Calculated properties

hydroxylated α-quartz SiO₂(0001) surface with a geminal silanol density of 9.7 OH/nm², etch step (*O)SiF3 + HF(g) + H2O(g) → *OH + H2O(g) + SiF4(g) (HF breaking the last Si-O back bond, with H2O as the proton's relay; once the site has reacted with 1 HF), A = 1.44 nm² per surface cell; ωB97M-V//r2SCAN+rVV10 with a CCSD(T) cluster correction (remark: not checked against measurements); co-adsorption energy of both molecules before reaction (negative if bound) -0.99 eV; reaction energy (from the separated reactants to the separated products) -0.23 eV; reaction energy (from the separated reactants to the adsorbed products, before desorption) -0.71 eV; desorption energy of both gaseous products 0.49 eV
mono-H-terminated Si(100)-(2×1) (one H bonded to each dimer atom), etch step (*Si)2(*SiH)SiH + H2O(g) + H2O(g) → (*Si)2(*SiH)Si(OH) + H2(g) + H2O(g) (H2O replacing H, with a second H2O as the proton's relay), A = 1.18 nm² per surface cell; ωB97M-V//r2SCAN+rVV10 (remark: not checked against measurements); co-adsorption energy of both molecules before reaction (negative if bound) -0.68 eV; reaction energy (from the separated reactants to the separated products) -0.53 eV; reaction energy (from the separated reactants to the adsorbed products, before desorption) -1.05 eV; desorption energy of both gaseous products 0.52 eV
β-Si₃N₄(0001) surface with 6.0 NH₂/nm² and 6.0 NH/nm², reaction N-HfCl3* + NH3 + NH3 → N-HfCl2(NH2)* + NH3·HCl (co-reactant's ligand exchange; following N-H* + HfCl4 → N-HfCl3* + HCl; the grafted Hf is bonded to one N and three NH2 of the surface), lateral cell area of 1.50 nm²; rev-vdW-DF2//r2SCAN+rVV10 (remark: not checked against measurements); co-adsorption energy of both molecules before reaction (negative if bound) -0.90 eV; reaction energy (from the separated reactants to the adsorbed products, before desorption) -0.41 eV